Zr<sub>3</sub>Hf<sub>4</sub>N<sub>7</sub> (R-3m, No. 166), +4.5% shear strain between [0001] and [1-100] / PBEsol / near-Fermi-level density of states (DOS, window half-width ≈ 0.4 eV): 0.302 states/eV per atom / energy relative to the unstrained structure: 15.04 meV per atom / shear stress τ: 9.203 GPa
Fe13Mn3 (P4/mmm) / MEAM (force field) / atomic volume: 11.8 Å^3/atom
scandium nitride (P6<sub>3</sub>mc, No. 186), on the lattice of InN / r2SCAN / calculated E<sub>g</sub>^dir: 3.288 eV [measured: unstrained ScN (rock-salt, Fm-3m): smallest direct gap = 2.1 eV]
SnPb<sub>4</sub>Se<sub>5</sub> (I4/mmm, No. 139) / PET-OMAD-S (machine-learned potential) / E<sub>f</sub>: -0.51 eV/atom
Nb<sub>6</sub>CN<sub>2</sub> (P-31m, No. 162), P-31m order with 33% unlike pairs / PBEsol / ρ<sub>calc</sub>: 8.271 g cm⁻³ / ⟨d<sub>NN</sub>⟩: 2.151 angstrom / cell length a: 5.301 angstrom / unit-cell parameter c: 9.857 angstrom
Cr<sub>3</sub>Na<sub>3</sub>GeO<sub>8</sub> (P2/m, No. 10), +2% uniaxial strain along [010], other dimensions held / PET-OMat-S (machine-learned potential) / energy relative to the unstrained structure: 3.745 meV per atom / uniaxial tensile stress (negative in compression): 5.213 GPa
MoSnS<sub>5</sub> (Pmn2<sub>1</sub>, No. 31) / PBE (remark: doubtful: it includes the strain energy of another functional's geometry) / E<sub>f</sub>: -0.14 eV/atom
La2Bi (I4/mmm), +0.75% biaxial strain in the (001) plane / PBEsol / cell length a: 4.659 angstrom / unit-cell parameter c: 18.24 angstrom / ρ<sub>calc</sub>: 8.166 g cm⁻³ / ⟨d<sub>NN</sub>⟩: 3.326 angstrom / d<sub>min</sub>(Bi–first shell): 3.342 angstrom / maximum distance from Bi to its first-shell neighbors: 3.434 angstrom
zinc telluride, +0.5% biaxial strain in the (110) plane / PBEsol / energy relative to the unstrained structure: 0.419 meV per atom / average in-plane normal stress (+ tensile, − compressive): 0.482 GPa
ordered InGa<sub>0.5</sub>Al<sub>0.5</sub>S<sub>3</sub> (P-6m2, No. 187), at 1.5 GPa / LAK (remark: doubtful) / hole effective mass (harmonic mean over directions): 1.153 m₀
ordered ZnS<sub>0.6</sub>Se<sub>0.4</sub> (I-4m2, No. 119) / PBEsol / atomic volume: 20.4 Å^3/atom
GeHf<sub>2</sub>N<sub>4</sub> (I-42d, No. 122) / PET-MAD-S 1.6 (machine-learned potential) / C<sub>44</sub>: 117.2 GPa / Poisson's ratio (Voigt–Reuss–Hill average): 0.266 / aggregate compressional wave velocity V<sub>P</sub>: 5.844 km s⁻¹ / speed of sound (shear waves, polycrystal): 3.300 km s⁻¹ / Debye temperature from elastic constants: 470.1 K